Relaxed structures from a DFT study of MoI4 adsorbed on Si-terminated tetragonal MoSi2(112) precovered with 19.4 Mo per nm²

They can include metastable forms and reference structures, such as a clean host or a free molecule. Learned potentials proposed many of the starting structures, and made any amorphous part.

A slab (I4Mo49Si60), relaxed in rev-vdW-DF2 with the first 48 atoms held:
113
Lattice="12.8556 0 0 -3.222 9.6417 0 0 0 27.5" pbc="T T F"
Si 3.178 3.18 6
Si 9.606 3.18 6
Si -0.039 6.394 6
Si 6.389 6.394 6
Si 3.172 9.608 6
Si 9.6 9.608 6
Si 5.609 2.397 6.673
Si 12.036 2.397 6.673
Si 2.392 5.611 6.673
Si 8.82 5.611 6.673
Si -0.825 8.825 6.673
Si 5.603 8.825 6.673
Mo 1.581 1.583 7.321
Mo 8.009 1.583 7.321
Mo 4.793 4.797 7.321
Mo 11.22 4.797 7.321
Mo 1.576 8.011 7.321
Mo 8.004 8.011 7.321
Si 3.982 0.769 7.968
Si 10.41 0.769 7.968
Si 0.765 3.983 7.968
Si 7.193 3.983 7.968
Si 3.977 7.197 7.968
Si 10.404 7.197 7.968
Si 3.196 3.199 8.641
Si 9.624 3.199 8.641
Si -0.02 6.413 8.641
Si 6.407 6.413 8.641
Si 3.191 9.627 8.641
Si 9.619 9.627 8.641
Mo 5.597 2.385 9.289
Mo 12.024 2.385 9.289
Mo 2.38 5.599 9.289
Mo 8.808 5.599 9.289
Mo -0.836 8.813 9.289
Mo 5.591 8.813 9.289
Si 1.57 1.571 9.937
Si 7.997 1.571 9.937
Si 4.781 4.785 9.937
Si 11.209 4.785 9.937
Si 1.564 7.999 9.937
Si 7.992 7.999 9.937
Si 4 0.787 10.609
Si 10.428 0.787 10.609
Si 0.784 4.001 10.609
Si 7.212 4.001 10.609
Si 3.995 7.215 10.609
Si 10.423 7.215 10.609
Mo 3.186 3.198 11.283
Mo 9.617 3.186 11.269
Mo -0.028 6.392 11.261
Mo 6.398 6.405 11.263
Mo 3.185 9.634 11.28
Mo 9.603 9.612 11.264
Si 5.59 2.398 11.933
Si 12.026 2.364 11.921
Si 2.376 5.597 11.93
Si 8.807 5.583 11.94
Si -0.856 8.801 11.919
Si 5.587 8.805 11.944
Si 11.24 4.78 12.55
Si 1.577 8.033 12.514
Si 1.59 1.571 12.58
Si 8.026 1.608 12.572
Si 4.787 4.825 12.578
Si 8.016 8.01 12.562
Mo 3.985 0.789 13.172
Mo 0.811 3.972 13.222
Mo 7.197 4.024 13.238
Mo 3.968 7.242 13.216
Mo 10.427 7.183 13.231
Mo 10.426 0.766 13.256
Si 6.453 0.025 13.94
Si 9.664 3.176 13.914
Si -0.039 6.437 13.885
Si 6.43 6.427 13.919
Si 9.635 9.61 13.917
Si 3.171 3.16 13.995
Si 12.033 2.296 14.6
Si 2.407 5.663 14.635
Si -0.892 8.791 14.625
Si 5.691 2.543 14.658
Si 8.814 5.575 14.731
Si 5.587 8.863 14.734
Mo 1.556 8.134 15.033
Mo -1.472 4.719 15.094
Mo 8.104 8.03 15.125
Mo 8.075 1.731 15.186
Mo 4.811 4.964 15.163
Mo 1.576 1.477 15.252
Mo 4.202 0.828 15.856
Mo 0.999 3.822 15.958
Mo -2.209 6.969 16.137
Mo 3.792 7.374 16.092
Mo 10.385 0.799 16.206
Mo 7.135 4.184 16.211
Mo 3.719 3.207 16.577
Mo 9.581 3.873 16.604
Mo 0.597 6.296 16.587
Mo 6.362 7.01 16.566
Mo 9.676 9.496 16.78
Mo -0.778 2.397 17.109
Mo 6.212 1.946 17.171
Mo -0.623 8.876 17.198
Mo 4.851 9.545 17.226
Mo 2.8 5.348 17.449
Mo 8.706 6.406 17.436
Mo 2.481 9.118 17.604
Mo -0.491 6.595 18.663
I 10.862 4.106 19.113
I 9.809 8.18 19.301
I 0.696 8.921 19.75
I 1.732 5.216 20.007

A slab (I4Mo49Si60), relaxed in rev-vdW-DF2 with the first 48 atoms held:
113
Lattice="12.8556 0 0 -3.222 9.6417 0 0 0 27.5" pbc="T T F"
Si 3.178 3.18 6
Si 9.606 3.18 6
Si -0.039 6.394 6
Si 6.389 6.394 6
Si 3.172 9.608 6
Si 9.6 9.608 6
Si 5.609 2.397 6.673
Si 12.036 2.397 6.673
Si 2.392 5.611 6.673
Si 8.82 5.611 6.673
Si -0.825 8.825 6.673
Si 5.603 8.825 6.673
Mo 1.581 1.583 7.321
Mo 8.009 1.583 7.321
Mo 4.793 4.797 7.321
Mo 11.22 4.797 7.321
Mo 1.576 8.011 7.321
Mo 8.004 8.011 7.321
Si 3.982 0.769 7.968
Si 10.41 0.769 7.968
Si 0.765 3.983 7.968
Si 7.193 3.983 7.968
Si 3.977 7.197 7.968
Si 10.404 7.197 7.968
Si 3.196 3.199 8.641
Si 9.624 3.199 8.641
Si -0.02 6.413 8.641
Si 6.407 6.413 8.641
Si 3.191 9.627 8.641
Si 9.619 9.627 8.641
Mo 5.597 2.385 9.289
Mo 12.024 2.385 9.289
Mo 2.38 5.599 9.289
Mo 8.808 5.599 9.289
Mo -0.836 8.813 9.289
Mo 5.591 8.813 9.289
Si 1.57 1.571 9.937
Si 7.997 1.571 9.937
Si 4.781 4.785 9.937
Si 11.209 4.785 9.937
Si 1.564 7.999 9.937
Si 7.992 7.999 9.937
Si 4 0.787 10.609
Si 10.428 0.787 10.609
Si 0.784 4.001 10.609
Si 7.212 4.001 10.609
Si 3.995 7.215 10.609
Si 10.423 7.215 10.609
Mo 3.188 3.189 11.269
Mo 9.614 3.2 11.28
Mo -0.03 6.396 11.275
Mo 6.392 6.406 11.265
Mo 3.174 9.607 11.283
Mo 9.612 9.62 11.263
Si 5.592 2.381 11.915
Si 12.031 2.395 11.926
Si 2.376 5.587 11.942
Si 8.794 5.604 11.928
Si -0.844 8.799 11.918
Si 5.585 8.798 11.914
Si 1.589 1.579 12.55
Si 8.01 1.597 12.553
Si 4.807 4.799 12.584
Si 11.233 4.818 12.567
Si 1.591 7.982 12.595
Si 8.001 8.03 12.561
Mo 4.004 0.773 13.206
Mo 10.419 0.808 13.156
Mo 0.801 3.989 13.241
Mo 7.206 4.011 13.203
Mo 4.012 7.195 13.247
Mo 10.411 7.227 13.248
Si 3.217 3.204 13.907
Si 9.617 3.208 13.948
Si -0.023 6.389 13.949
Si 3.162 9.599 13.938
Si 12.832 0.004 13.961
Si 6.418 6.398 14.007
Si 5.645 8.961 14.535
Si 5.649 2.394 14.58
Si -0.835 8.748 14.594
Si -0.717 2.523 14.677
Si 8.808 5.723 14.678
Si 2.354 5.531 14.771
Mo 1.714 1.583 15.115
Mo 8.015 1.64 15.126
Mo 7.987 8.141 15.13
Mo 4.84 4.743 15.223
Mo 11.204 4.926 15.175
Mo 1.576 7.956 15.177
Mo 4.063 0.718 15.923
Mo 10.439 1.088 15.898
Mo 4.339 7.197 15.901
Mo 7.371 4.008 15.983
Mo 10.27 7.408 16.183
Mo 0.847 3.931 16.272
Mo -0.068 0.699 16.595
Mo 3.298 3.334 16.636
Mo 6.593 0.004 16.674
Mo 0.035 6.282 16.694
Mo 7.064 6.355 16.752
Mo -0.784 8.848 17.129
Mo 6.008 8.923 17.145
Mo 5.665 2.425 17.21
Mo 11.335 3.171 17.234
Mo 9.455 5.1 17.218
Mo 2.646 6.04 17.271
Mo 9.017 2.446 17.623
Mo 3.602 8.915 18.799
I 5.029 6.398 18.903
I 1.018 7.648 19.136
I 9.243 0.478 19.706
I 5.647 1.669 19.887

A slab (I4Mo49Si60), relaxed in rev-vdW-DF2 with the first 48 atoms held:
113
Lattice="12.8556 0 0 -3.222 9.6417 0 0 0 27.5" pbc="T T F"
Si 3.178 3.18 6
Si 9.606 3.18 6
Si -0.039 6.394 6
Si 6.389 6.394 6
Si 3.172 9.608 6
Si 9.6 9.608 6
Si 5.609 2.397 6.673
Si 12.036 2.397 6.673
Si 2.392 5.611 6.673
Si 8.82 5.611 6.673
Si -0.825 8.825 6.673
Si 5.603 8.825 6.673
Mo 1.581 1.583 7.321
Mo 8.009 1.583 7.321
Mo 4.793 4.797 7.321
Mo 11.22 4.797 7.321
Mo 1.576 8.011 7.321
Mo 8.004 8.011 7.321
Si 3.982 0.769 7.968
Si 10.41 0.769 7.968
Si 0.765 3.983 7.968
Si 7.193 3.983 7.968
Si 3.977 7.197 7.968
Si 10.404 7.197 7.968
Si 3.196 3.199 8.641
Si 9.624 3.199 8.641
Si -0.02 6.413 8.641
Si 6.407 6.413 8.641
Si 3.191 9.627 8.641
Si 9.619 9.627 8.641
Mo 5.597 2.385 9.289
Mo 12.024 2.385 9.289
Mo 2.38 5.599 9.289
Mo 8.808 5.599 9.289
Mo -0.836 8.813 9.289
Mo 5.591 8.813 9.289
Si 1.57 1.571 9.937
Si 7.997 1.571 9.937
Si 4.781 4.785 9.937
Si 11.209 4.785 9.937
Si 1.564 7.999 9.937
Si 7.992 7.999 9.937
Si 4 0.787 10.609
Si 10.428 0.787 10.609
Si 0.784 4.001 10.609
Si 7.212 4.001 10.609
Si 3.995 7.215 10.609
Si 10.423 7.215 10.609
Mo 3.183 3.183 11.275
Mo 9.614 3.184 11.282
Mo -0.027 6.395 11.26
Mo 6.396 6.402 11.28
Mo 3.18 9.613 11.279
Mo 9.605 9.627 11.291
Si 5.609 2.384 11.892
Si 12.009 2.379 11.946
Si 2.376 5.579 11.929
Si 8.811 5.597 11.904
Si -0.83 8.823 11.886
Si 5.572 8.809 11.934
Si 1.577 1.593 12.618
Si 8.019 1.585 12.579
Si 4.801 4.794 12.554
Si 11.214 4.795 12.569
Si 1.603 8.015 12.553
Si 7.997 8.038 12.578
Mo 4.013 0.808 13.178
Mo 0.784 3.989 13.234
Mo 7.244 3.989 13.199
Mo 3.991 7.202 13.227
Mo 10.428 7.228 13.157
Mo 10.413 0.796 13.252
Si -0.029 6.402 13.84
Si 6.41 6.416 13.945
Si 12.823 0.017 13.964
Si 3.153 3.146 14.02
Si 9.598 3.161 14.124
Si 3.122 9.547 14.064
Si 5.682 2.484 14.485
Si -0.646 8.951 14.503
Si 8.896 5.771 14.572
Si 5.587 8.829 14.617
Si -0.81 2.483 14.695
Si 2.443 5.55 14.65
Mo 4.903 4.799 15.109
Mo -1.635 4.956 15.132
Mo 7.911 1.51 15.232
Mo 1.549 7.893 15.186
Mo 7.94 8.065 15.196
Mo 1.573 1.559 15.282
Mo -2.337 7.809 15.851
Mo 4.16 1.047 15.958
Mo 7.519 4.033 15.964
Mo 10.387 0.926 16.057
Mo 0.767 4.166 16.081
Mo 4.071 7.174 16.063
Mo 3.143 3.85 16.647
Mo 6.654 6.337 16.674
Mo 9.889 3.303 16.887
Mo 3.046 9.489 16.896
Mo 5.695 2.821 17.13
Mo 9.235 5.973 17.116
Mo -0.15 8.704 17.066
Mo -0.375 2.111 17.218
Mo 1.968 6.43 17.206
Mo -0.598 6.182 17.25
Mo 5.825 8.805 17.277
Mo 9.33 9.415 17.278
Mo 8.099 1.741 17.819
I 7.822 7.697 19.088
I 10.835 4.789 19.215
I 4.096 9.168 19.505
I 6.562 3.325 19.709

A slab (I4Mo49Si60), relaxed in rev-vdW-DF2 with the first 48 atoms held:
113
Lattice="12.8556 0 0 -3.222 9.6417 0 0 0 27.5" pbc="T T F"
Si 3.178 3.18 6
Si 9.606 3.18 6
Si -0.039 6.394 6
Si 6.389 6.394 6
Si 3.172 9.608 6
Si 9.6 9.608 6
Si 5.609 2.397 6.673
Si 12.036 2.397 6.673
Si 2.392 5.611 6.673
Si 8.82 5.611 6.673
Si -0.825 8.825 6.673
Si 5.603 8.825 6.673
Mo 1.581 1.583 7.321
Mo 8.009 1.583 7.321
Mo 4.793 4.797 7.321
Mo 11.22 4.797 7.321
Mo 1.576 8.011 7.321
Mo 8.004 8.011 7.321
Si 3.982 0.769 7.968
Si 10.41 0.769 7.968
Si 0.765 3.983 7.968
Si 7.193 3.983 7.968
Si 3.977 7.197 7.968
Si 10.404 7.197 7.968
Si 3.196 3.199 8.641
Si 9.624 3.199 8.641
Si -0.02 6.413 8.641
Si 6.407 6.413 8.641
Si 3.191 9.627 8.641
Si 9.619 9.627 8.641
Mo 5.597 2.385 9.289
Mo 12.024 2.385 9.289
Mo 2.38 5.599 9.289
Mo 8.808 5.599 9.289
Mo -0.836 8.813 9.289
Mo 5.591 8.813 9.289
Si 1.57 1.571 9.937
Si 7.997 1.571 9.937
Si 4.781 4.785 9.937
Si 11.209 4.785 9.937
Si 1.564 7.999 9.937
Si 7.992 7.999 9.937
Si 4 0.787 10.609
Si 10.428 0.787 10.609
Si 0.784 4.001 10.609
Si 7.212 4.001 10.609
Si 3.995 7.215 10.609
Si 10.423 7.215 10.609
Mo 3.19 3.185 11.26
Mo 9.612 3.184 11.267
Mo -0.031 6.41 11.277
Mo 6.401 6.403 11.269
Mo 3.179 9.613 11.286
Mo 9.609 9.624 11.282
Si 5.587 2.368 11.925
Si 12.016 2.384 11.91
Si 2.377 5.599 11.922
Si 8.796 5.587 11.924
Si -0.848 8.813 11.939
Si 5.596 8.797 11.923
Si 4.816 4.8 12.537
Si 11.218 4.815 12.547
Si 1.576 1.607 12.57
Si 8.023 1.581 12.576
Si 1.58 8.015 12.57
Si 8.02 8.015 12.559
Mo 10.431 0.788 13.237
Mo 0.772 4.014 13.17
Mo 7.222 3.973 13.195
Mo 4.003 7.2 13.222
Mo 10.415 7.223 13.228
Mo 3.973 0.785 13.261
Si 3.225 3.2 13.91
Si 3.2 9.582 13.928
Si 9.627 3.187 13.95
Si -0.075 6.4 13.972
Si 6.416 6.407 14.011
Si 9.613 9.639 14.01
Si 5.631 2.337 14.639
Si -0.789 2.526 14.559
Si 2.546 5.646 14.648
Si 8.875 5.704 14.586
Si 5.62 8.827 14.595
Si -0.81 8.848 14.681
Mo 4.912 4.747 15.077
Mo 11.184 4.81 15.132
Mo 8.043 1.558 15.166
Mo 1.598 1.799 15.15
Mo 1.634 8.022 15.174
Mo 8.01 8.011 15.159
Mo 7.453 4.017 15.913
Mo 0.78 4.376 15.942
Mo 10.752 0.797 16.001
Mo 3.856 0.885 16.14
Mo -2.358 7.273 16.122
Mo 4.158 7.154 16.158
Mo 6.319 0.205 16.576
Mo 3.154 3.796 16.573
Mo 0.59 0.042 16.675
Mo 6.469 6.266 16.855
Mo 5.569 2.771 17.136
Mo 5.689 9.122 17.117
Mo -0.844 2.701 17.202
Mo 1.882 6.372 17.18
Mo -0.172 8.294 17.174
Mo 9.594 2.938 17.285
Mo 9.179 5.438 17.396
Mo -1.186 5.273 17.67
Mo 8.224 8.199 17.681
I 7.733 1.465 18.93
I -0.142 0.788 19.265
I 7.475 6.215 19.532
I 0.414 6.891 19.544

A slab (I4Mo49Si60), relaxed in rev-vdW-DF2 with the first 48 atoms held:
113
Lattice="12.8556 0 0 -3.222 9.6417 0 0 0 27.5" pbc="T T F"
Si 3.178 3.18 6
Si 9.606 3.18 6
Si -0.039 6.394 6
Si 6.389 6.394 6
Si 3.172 9.608 6
Si 9.6 9.608 6
Si 5.609 2.397 6.673
Si 12.036 2.397 6.673
Si 2.392 5.611 6.673
Si 8.82 5.611 6.673
Si -0.825 8.825 6.673
Si 5.603 8.825 6.673
Mo 1.581 1.583 7.321
Mo 8.009 1.583 7.321
Mo 4.793 4.797 7.321
Mo 11.22 4.797 7.321
Mo 1.576 8.011 7.321
Mo 8.004 8.011 7.321
Si 3.982 0.769 7.968
Si 10.41 0.769 7.968
Si 0.765 3.983 7.968
Si 7.193 3.983 7.968
Si 3.977 7.197 7.968
Si 10.404 7.197 7.968
Si 3.196 3.199 8.641
Si 9.624 3.199 8.641
Si -0.02 6.413 8.641
Si 6.407 6.413 8.641
Si 3.191 9.627 8.641
Si 9.619 9.627 8.641
Mo 5.597 2.385 9.289
Mo 12.024 2.385 9.289
Mo 2.38 5.599 9.289
Mo 8.808 5.599 9.289
Mo -0.836 8.813 9.289
Mo 5.591 8.813 9.289
Si 1.57 1.571 9.937
Si 7.997 1.571 9.937
Si 4.781 4.785 9.937
Si 11.209 4.785 9.937
Si 1.564 7.999 9.937
Si 7.992 7.999 9.937
Si 4 0.787 10.609
Si 10.428 0.787 10.609
Si 0.784 4.001 10.609
Si 7.212 4.001 10.609
Si 3.995 7.215 10.609
Si 10.423 7.215 10.609
Mo 3.192 3.192 11.261
Mo 9.609 3.182 11.264
Mo -0.03 6.416 11.29
Mo 6.4 6.402 11.271
Mo 3.176 9.609 11.273
Mo 9.613 9.622 11.281
Si 5.596 2.365 11.929
Si 12.012 2.381 11.912
Si 2.38 5.607 11.922
Si 8.793 5.579 11.924
Si -0.848 8.818 11.938
Si 5.597 8.801 11.921
Si 4.826 4.801 12.536
Si 11.203 4.808 12.549
Si 1.576 1.615 12.561
Si 8.03 1.574 12.562
Si 1.578 8.027 12.586
Si 8.023 8.015 12.563
Mo 10.449 0.769 13.229
Mo 0.756 4.028 13.159
Mo 7.222 3.962 13.225
Mo 4.007 7.203 13.244
Mo 10.413 7.208 13.209
Mo 3.978 0.8 13.256
Si 3.242 3.224 13.878
Si -0.068 6.422 13.945
Si 3.214 9.573 13.912
Si 9.605 3.173 13.982
Si 6.428 6.405 13.971
Si 9.618 9.633 14.016
Si -0.802 2.5 14.548
Si 8.786 5.626 14.584
Si 2.525 5.678 14.642
Si 5.632 8.78 14.607
Si 5.632 2.312 14.695
Si -0.78 8.936 14.661
Mo 8.097 1.528 15.133
Mo 1.623 1.843 15.128
Mo 4.928 4.765 15.082
Mo 11.116 4.806 15.142
Mo 8.053 7.974 15.179
Mo 1.623 8.079 15.218
Mo 0.687 4.487 15.907
Mo 10.68 0.729 16.028
Mo -2.229 7.269 16.015
Mo 7.283 3.889 16.096
Mo 3.847 0.947 16.181
Mo 4.057 7.127 16.208
Mo 6.333 0.404 16.53
Mo 3.034 3.879 16.549
Mo 0.683 0.048 16.634
Mo 6.473 6.319 16.847
Mo 9.723 3.103 16.924
Mo -0.715 2.64 17.09
Mo 5.493 9.074 17.116
Mo 5.249 3.009 17.245
Mo 9.018 5.752 17.232
Mo -0.139 8.36 17.205
Mo 1.802 6.339 17.266
Mo -1.133 5.465 17.683
Mo 8.285 8.311 17.706
I -0.01 0.792 19.235
I 6.171 7.552 19.417
I 9.882 4.282 19.497
I 0.427 7.026 19.616

A slab (Mo48Si60), relaxed in rev-vdW-DF2 with the first 48 atoms held:
108
Lattice="12.8556 0 0 -3.222 9.6417 0 0 0 27.5" pbc="T T F"
Si 3.178 3.18 6
Si 9.606 3.18 6
Si -0.039 6.394 6
Si 6.389 6.394 6
Si 3.172 9.608 6
Si 9.6 9.608 6
Si 5.609 2.397 6.673
Si 12.036 2.397 6.673
Si 2.392 5.611 6.673
Si 8.82 5.611 6.673
Si -0.825 8.825 6.673
Si 5.603 8.825 6.673
Mo 1.581 1.583 7.321
Mo 8.009 1.583 7.321
Mo 4.793 4.797 7.321
Mo 11.22 4.797 7.321
Mo 1.576 8.011 7.321
Mo 8.004 8.011 7.321
Si 3.982 0.769 7.968
Si 10.41 0.769 7.968
Si 0.765 3.983 7.968
Si 7.193 3.983 7.968
Si 3.977 7.197 7.968
Si 10.404 7.197 7.968
Si 3.196 3.199 8.641
Si 9.624 3.199 8.641
Si -0.02 6.413 8.641
Si 6.407 6.413 8.641
Si 3.191 9.627 8.641
Si 9.619 9.627 8.641
Mo 5.597 2.385 9.289
Mo 12.024 2.385 9.289
Mo 2.38 5.599 9.289
Mo 8.808 5.599 9.289
Mo -0.836 8.813 9.289
Mo 5.591 8.813 9.289
Si 1.57 1.571 9.937
Si 7.997 1.571 9.937
Si 4.781 4.785 9.937
Si 11.209 4.785 9.937
Si 1.564 7.999 9.937
Si 7.992 7.999 9.937
Si 4 0.787 10.609
Si 10.428 0.787 10.609
Si 0.784 4.001 10.609
Si 7.212 4.001 10.609
Si 3.995 7.215 10.609
Si 10.423 7.215 10.609
Mo 3.185 3.196 11.272
Mo 9.617 3.185 11.272
Mo -0.037 6.395 11.252
Mo 6.407 6.405 11.274
Mo 3.188 9.631 11.268
Mo 9.605 9.614 11.268
Si 5.59 2.397 11.939
Si 12.025 2.368 11.936
Si 2.366 5.589 11.937
Si 8.805 5.581 11.939
Si -0.847 8.8 11.905
Si 5.588 8.804 11.951
Si 1.584 8.025 12.487
Si 1.6 1.591 12.57
Si 8.022 1.608 12.559
Si 4.785 4.825 12.569
Si 11.247 4.789 12.561
Si 8.027 8.007 12.565
Mo 3.993 0.804 13.19
Mo 0.797 3.985 13.238
Mo 3.974 7.23 13.191
Mo 10.428 7.19 13.226
Mo 10.434 0.769 13.261
Mo 7.201 4.012 13.266
Si 9.677 3.17 13.908
Si -0.044 6.4 13.934
Si 6.444 6.428 13.934
Si 3.22 9.639 13.926
Si 9.639 9.613 13.891
Si 3.179 3.202 13.998
Si -0.86 8.822 14.529
Si 2.355 5.682 14.638
Si 12.062 2.294 14.685
Si 5.665 2.444 14.68
Si 8.879 5.524 14.718
Si 5.647 8.829 14.737
Mo 1.52 8.117 14.988
Mo 8.104 1.647 15.149
Mo -1.494 4.703 15.143
Mo 4.795 4.963 15.146
Mo 1.629 1.52 15.194
Mo 8.203 7.991 15.151
Mo 4.139 0.785 15.969
Mo 1.048 3.911 16.083
Mo -2.151 7.024 16.085
Mo 3.775 7.456 16.058
Mo 10.417 0.725 16.238
Mo 7.025 4.131 16.193
Mo -0.018 0.108 16.612
Mo 3.796 3.202 16.629
Mo 9.456 3.578 16.604
Mo 6.224 6.99 16.623
Mo 0.887 6.298 16.776
Mo 11.748 2.781 17.146
Mo -0.838 8.831 17.057
Mo 6.29 1.774 17.187
Mo 8.409 6.182 17.206
Mo 4.75 9.605 17.234
Mo 3.069 5.504 17.5
Mo 2.052 8.693 17.559
